First-principles data

[rev-vdW-DF2 + harmonic transition-state theory] N migration at Ru(101̄0) (toward the bulk), 1.4 N atoms per nm², from the lowest-energy adsorption site to the lowest-energy subsurface site at depth ≤ 2.15 Å: log10 of the rate constant in s⁻¹ (200 °C) = -4.0, log10 of the rate constant in s⁻¹ (300 °C) = -1.0, log10 of the rate constant in s⁻¹ (400 °C) = 1.0
[r²SCAN] amorphous In-Ga mixed oxide with a molar In-to-Ga ratio of 1:1, O atom (bonded to 2 In and 1 Ga at 1.84 to 2.10 Å), quenched structure 3, no defects (remark: such values missed their lab check; a learned potential made the glass): quadrupole coupling C_Q of ¹⁷O = 5.31 MHz, field-gradient asymmetry η = 0.18
[LAK + defect scattering theory] trigonal Pt₂Al₃ (P3̄m1), substitutional C (C_Pt) in the off-centre configuration (remark: not checked against measurements): residual resistivity in the dilute limit (averaged over directions) = 53.5 μΩ cm per at.%
[r²SCAN] amorphous In-Ga-Zn oxide (In:Ga:Zn = 2:1:1), O atom (bonded to 2 In, 1 Ga and 1 Zn; 3.89 Å from the defect) at interstitial H (charge -1; as H on metal; nearest metals In at 1.8 Å, Zn at 2.0 Å, In at 2.8 Å, In at 2.9 Å and Ga at 2.9 Å) (remark: such values missed their lab check; a learned potential made the glass; usually not the lowest form at this charge): quadrupole coupling C_Q of ¹⁷O = 2.66 MHz, field-gradient asymmetry η = 0.76